DFT results

PtPd₂Ba₂ (space group Immm) by r2SCAN meta-GGA => permittivity at 633 nm (ε1) 4.4, permittivity at 633 nm (ε2) 12
ZrHf₃Ge₂ (space group Fmm2) by r2SCAN meta-GGA => permittivity at 633 nm (ε1) 4.8, permittivity at 633 nm (ε2) 15
Zn₅IrLa₂ (space group Cmcm) by r2SCAN meta-GGA => permittivity at 633 nm (ε1) -8.5, permittivity at 633 nm (ε2) 17
GaRu₅Sc₄ (space group P4/mmm) by r2SCAN meta-GGA => permittivity at 633 nm (ε1) 1.7, permittivity at 633 nm (ε2) 8.5
Co₂Fe (space group I4/mmm) by r2SCAN meta-GGA => permittivity at 633 nm (ε1) -4.1, permittivity at 633 nm (ε2) 15
Au4In2Ga (space group Cmcm) by r2SCAN meta-GGA => permittivity at 633 nm (ε1) -19, permittivity at 633 nm (ε2) 18
Ir₄Ni (space group R3̄m) by r2SCAN meta-GGA => permittivity at 633 nm (ε1) -25, permittivity at 633 nm (ε2) 32
FeCrNbTa (space group F4̄3m) by r2SCAN meta-GGA => permittivity at 633 nm (ε1) 9.6, permittivity at 633 nm (ε2) 43
SnAu₂Ag₃ (space group Fddd) by r2SCAN meta-GGA => permittivity at 633 nm (ε1) -15, permittivity at 633 nm (ε2) 14
HfZrPd3 (space group C2/m) by r2SCAN meta-GGA => permittivity at 633 nm (ε1) 2.6, permittivity at 633 nm (ε2) 12
YCo4Ge6 (space group I-42m) by r2SCAN meta-GGA => permittivity at 633 nm (ε1) 19, permittivity at 633 nm (ε2) 21
RhPtSi (space group F-43m) by r2SCAN meta-GGA => permittivity at 633 nm (ε1) -3.9, permittivity at 633 nm (ε2) 20